First-principles data

| compound | symmetry | system | functional | remark | configurational energy (Imm2 ordering taken as zero) [meV/atom] |
|---|---|---|---|---|---|
| Cd3SSe2 | Cc | - | SevenNet-0 (machine-learned potential) | - | -0.224 |
| Al2GaP3 | Cm | - | rSCAN | doubtful: it includes the strain energy of another functional's geometry | -0.358 |
| SnGe2SiO8 | Pmmm | - | r²SCAN+rVV10 | doubtful: it includes the strain energy of another functional's geometry | 11.07 |
| Ga2AlAs3 | Cc | - | PBEsol | doubtful: it includes the strain energy of another functional's geometry | 0.003 |
| Al3P2As | Cc | - | PBE | doubtful: it includes the strain energy of another functional's geometry | -0.414 |
| TiTaNbN3 | C2/c | - | rSCAN | doubtful: it includes the strain energy of another functional's geometry | -14.30 |
| CaAl2HfO6 | Pmma | Pmma order with 67% unlike pairs | PBE | doubtful: it includes the strain energy of another functional's geometry | 12.00 |
| Zn5S3SeTe | C222 | - | revPBE+D3(BJ) | doubtful: it includes the strain energy of another functional's geometry | -1.865 |
| Ta3NbN4 | C2/m | - | SCAN | doubtful: it includes the strain energy of another functional's geometry | 0.133 |
| TiWTaC3 | C2/m | - | r²SCAN | doubtful: it includes the strain energy of another functional's geometry | 3.613 |
| GeSc2Se2Te2 | C2 | C2 order | PBE | doubtful: it includes the strain energy of another functional's geometry | -2.162 |
| SnSi2Ge3 | Cc | - | PBE | - | -2.761 |
| Ga3AsSb2 | Cm | Cm order | PBEsol | - | 0.000 |
| In2Ga2AlP5 | C222 | - | MS2 | doubtful: it includes the strain energy of another functional's geometry | 0.326 |
| Ga2AlP3 | Cm | - | revTPSS | doubtful: it includes the strain energy of another functional's geometry | -0.198 |
| TaNbN2 | C2 | - | TPSS | doubtful: it includes the strain energy of another functional's geometry | -2.772 |
| LaLuAl2O6 | Pmma | Pmma order with 33% unlike pairs | vdW-DF-C09 | doubtful: it includes the strain energy of another functional's geometry | 5.978 |